monoclinic Mo2Mg4O9 [No. 15] | r2SCAN meta-GGA (remark: without LO-TO splitting) | highest Γ-point phonon frequency 803 cm^-1
In2Te3 [P-3m1] | r2SCAN+rVV10 | magnetic moment 0.00 μB per atom
BiTiO3Br [C2/m] | the study of doping limits (r2SCAN+rVV10, against HSE06's band edges) | E_C − E_F at the n-type doping limit 0.48 eV | p-type Fermi level limit above E_v 0.80 eV
trigonal Cs2SeS(10-11) [No. 157] | r2SCAN meta-GGA (remark: perhaps lowered by a distortion) | specific surface energy 0.22 J m⁻²
orthorhombic V72Ge23AsN24 [No. 42] | r2SCAN meta-GGA (remark: the magnetic order is undecided) | largest local moment 0.64 Bohr magnetons | spontaneous magnetization 0.01 T | magnitude of the spin polarisation P at the Fermi energy 0.00 %
FePt8 [I4/mmm] | r2SCAN meta-GGA | ΔH_f -0.17 eV atom⁻¹
Y2Rh3Sn5 [Cmc21] | r2SCAN+rVV10 | elongation of the equilibrium crystal shape 1.09 | equilibrium morphology flatness 1.016 | largest {hkl} Wulff area fraction 17 % | weighted surface energy of the Wulff shape 1.34 J m⁻² | formation energy of a 5 nm nanoparticle -0.569 eV atom⁻¹ | sphericity of the Wulff shape 0.96
TlSr8Al11O24Se2 [P-4] | HSE06 hybrid DFT | calculated E_gap with SO coupling 3.33 eV | crystallographic density D_x 3.51 g/cm^3 | E_hull (compound itself excluded from the hull) 47 meV per atom
trigonal Nb3SeI3Br4(0001) [No. 156] | r2SCAN+rVV10 (remark: from the mean of two unlike faces) | electron affinity at the semilocal level 4.63 eV | ionisation potential from a semi-local functional 5.49 eV
hexagonal In3Nd10Te3 [No. 189] | r2SCAN+rVV10 (remark: 4f levels left out) | calculated energy band gap 0.00 eV
triclinic Ni4LaSb3O12 [No. 1] | r2SCAN+U+rVV10 | ΔH_f -1.69 eV atom⁻¹
orthorhombic AgY2Se(010) [No. 63] | BEEF-vdW, on RPBE's structures | BEEF-vdW-computed energy of adsorption for CO -0.67 eV
monoclinic FeBi7Sb24Se48 [No. 8] | r2SCAN+rVV10 | bulk modulus 28 GPa
CaAl2Se2S2 [Fddd] | HSE06 hybrid DFT | calculated E_g (direct) 4.23 eV
tetragonal ZrSiPo(001) [No. 129] | r2SCAN meta-GGA | work function φ 4.58 eV
tetragonal AlZn3Pd4 [No. 139] | r2SCAN meta-GGA | magnetic moment 0.00 μB per atom
pre-perovskite TiPbO3 [No. 87] | r2SCAN+U | modulus of rigidity (G) 42 GPa | elastic modulus 103 GPa [experiment: TiPbO3 (P4mm): Young's modulus 81 GPa (298 K)]
MgTiPt2 [Fm-3m], (110) surface | RPBE (remark: on (110), C next to Ti, H to Pt and Ti) | dissociative adsorption barrier of gas-phase CH4 (RPBE) 0.921 eV | RPBE transition-state energy for CH4 dissociation 0.92 eV
m-ZrO2, Cr(Zr) center | r2SCAN, against HSE06's band edges | donor transition level below the conduction band minimum 3.88 eV | acceptor ionisation energy (E_A − E_V) 1.91 eV | distance of the deepest charge transition level from the closer band edge 1.91 eV | defect emission peak energy 2.21 eV | classical capture barrier height in the configuration coordinate diagram 1.13 eV
ZrPdCu [I4mm] | r2SCAN meta-GGA | crystallographic density D_x 8.87 g/cm^3 | E_hull (compound itself excluded from the hull) 5 meV per atom | cohesive energy of the solid 5.07 eV atom⁻¹ | DOS(E_F) 0.45 per eV per atom
hexagonal Hf3AlN2(10-12) [No. 194] | r2SCAN meta-GGA | specific surface energy 2.04 J m⁻²
cubic InNi4Tm [No. 216] | r2SCAN meta-GGA | crystallographic density D_x 10.33 g/cm^3 | E_hull (compound itself excluded from the hull) -43 meV per atom | DOS(E_F) 0.74 per eV per atom
Al2MgO4 spinel | HSE06, of the electrons alone, at long wavelengths | Δn 0.000 | real part of the refractive index 1.693 [experiment: refractive index 1.72 (mean index)]
tetragonal Zr4HfN5 [No. 87], F(i) center | r2SCAN meta-GGA | E_bind (single F interstitial) 0.39 eV | volume occupied by a single inserted F atom 11.3 Å^3 | change in total magnetization of the cell upon insertion of one F atom 0.00 Bohr magnetons
orthorhombic IrCrO4(010) [No. 65] | r2SCAN meta-GGA | r2SCAN E_ads(H2, molecular) -0.27 eV
ScZr2Sb [I-4], (110) surface | r2SCAN meta-GGA | work function φ 3.25 eV
beta-Mg24Y5(310) | r2SCAN meta-GGA | specific surface energy 0.92 J m⁻²
chalcopyrite AgInS2 [I-42d], (110) surface | RPBE (remark: relaxed again to a volume 9% larger than its try's) | energy of hydrogen adsorption with the revised Perdew–Burke–Ernzerhof (RPBE) functional 0.39 eV
pyrite-type FeTe2 | DFT (PBEsol) | magnetic moment 0.00 μB per atom
hexagonal TaScN2 [No. 194], F(i) center | r2SCAN meta-GGA | E_bind (single F interstitial) -1.04 eV | volume occupied by a single inserted F atom 11.3 Å^3 | change in total magnetization of the cell upon insertion of one F atom 0.00 Bohr magnetons
tetragonal RuNiLaGe2 [No. 119] | r2SCAN meta-GGA | magnetic moment 0.00 μB per atom
cubic Ta8KCs15I48 [No. 216] | r2SCAN+rVV10 | bulk modulus 14 GPa